DFT results

* B20 RhSi in P213: r2SCAN meta-GGA E_form -0.81 eV per atom [experimental value: formation enthalpy -122.17 kJ/mol]
* Gd3MgN in Pm-3m: r2SCAN+rVV10 maximum magnetic moment on an individual atom 7.05 μ_B, saturation magnetization 2.23 T, absolute spin polarisation at the Fermi level 38 %, energetic preference for ferromagnetism over the lowest-lying alternative ordering 9 meV per magnetic atom
* SrLaAgS3 in C2/m: r2SCAN meta-GGA mean atomic volume 25.1 Å³/atom
* monoclinic InAl2Sb3 in Cc, no. 9: r2SCAN meta-GGA mean atomic volume 31.2 Å³/atom
* orthorhombic Mg2GeSiN4 in Pmn2_1, no. 31: r2SCAN meta-GGA E_form -1.00 eV per atom
* trigonal FeGeAsO6 in P-31c, no. 163: HSE06 hybrid DFT calculated electronic band gap 3.50 eV
* monoclinic K3BP2(010) surface in C2/c, no. 15: r2SCAN meta-GGA surface formation energy 0.26 J/m^2
* Ag16In15RuTe24Se8 in P1: r2SCAN+rVV10 elastic shear modulus 13 GPa, E 35 GPa
* tetragonal Ba8Sr23LuO32 in P4/mmm, no. 123: r2SCAN meta-GGA incompressibility 89 GPa
* tetragonal Sr2YFe3O8 in P4/mmm, no. 123: r2SCAN meta-GGA maximum magnetic moment on an individual atom 3.68 μ_B, saturation magnetization 0.00 T, energetic preference for ferromagnetism over the lowest-lying alternative ordering -342 meV per magnetic atom
* tetragonal Ca4As2Te in I-42d, no. 122: HSE06 hybrid DFT calculated smallest valence-to-conduction band separation at the same k-point 2.36 eV, calculated band gap with SOC 2.13 eV
* triclinic Er4Zr3O12 in P-1, no. 2, interstitial Er (Er(i)): the study of a defect in HSE06 (with r2SCAN's lattice and size correction) (remark: 4f levels left out) depth of the defect donor level from the conduction band edge (HSE06 hybrid functional) 0.70 eV, defect acceptor ionization energy EA − EV calculated with HSE06 5.18 eV, depth of the deepest CTL from the closest band edge (HSE06 hybrid functional) 1.34 eV
* La2SbO in P4/nmm: r2SCAN meta-GGA elastic shear modulus 35 GPa, E 91 GPa
* rhombohedral ZnIn4P4S in R3m, no. 160: HSE06+D3 calculated electronic band gap 1.49 eV
* tetragonal samarium orthoarsenate in I4_1/a, no. 88: r2SCAN meta-GGA volumetric mass density 6.50 g/cm3, signed distance to the hull of all other phases (positive above) -256 meV atom⁻¹
* Sn13O10F6 in C2/c: r2SCAN meta-GGA mean atomic volume 21.1 Å³/atom